First-principles data

Compound & Space group & System & Method & Remark & Result \\
\hline
In$_{2}$Ga$_{2}$SSe$_{3}$ & - & ultrathin sheet & HSE06@PBE & - & computed E$_{g}$^dir 2.502 eV \\
CdSnCu$_{2}$Se$_{4}$ & C2 & - & PBE+D3(BJ) & - & E$_{f}$ -0.21 eV atom⁻¹ \\
Sr$_{2}$TiIrO$_{6}$ & P4/mmm & - & DFT-PBEsol & - & electronic DOS in a window of about ±0.2 eV centered on the Fermi energy 0.374 states/eV per atom \\
PdAuPb$_{8}$ & C222 & - & revPBE & doubtful & electronic DOS in a window of about ±0.2 eV centered on the Fermi energy 0.553 states/eV per atom \\
TiVO$_{4}$ & P2$_{1}$/m & biaxial ε$_{∥}$ = -1.5%, (100) plane & MACE-MPA-0 (machine-learned potential) & - & volume 16.7 Å³/atom \\
Ga$_{3}$As$_{2}$Sb & I$\bar{4}$m2 & - & PET-OMAD-S (machine-learned potential) & - & E$_{f}$ -0.23 eV atom⁻¹ \\
Sc2InN3 & P-3m1 & at 4.5 GPa & PET-OMat-S (machine-learned potential) & - & volume 11.7 Å³/atom \\
HfTi$_{3}$O$_{8}$ & C2/m & strained +2.4% in shear between [001] and [010] & DFT-r2SCAN & - & computed band gap E$_{g}$ 2.33 eV \\
Cd$_{2}$SSe & P$\bar{4}$m2 & strained +1.2% in shear between [100] and [001] & MACE-MPA-0 (machine-learned potential) & - & elastic strain energy 0.262 meV/atom; shear stress 0.249 GPa \\
Sr2CaHf3O9 & P4/mmm & - & AM05 & - & computed band gap E$_{g}$ 3.65 eV \\
InAlPAs & Pmm2 & - & DFT-PBE & - & volume 24.8 Å³/atom \\
Ba$_{3}$ZrTi$_{2}$O$_{9}$ & Pmm2 & pressurized to 8 GPa & DFT-r2SCAN & - & electron effective mass m* 1.17 mₑ \\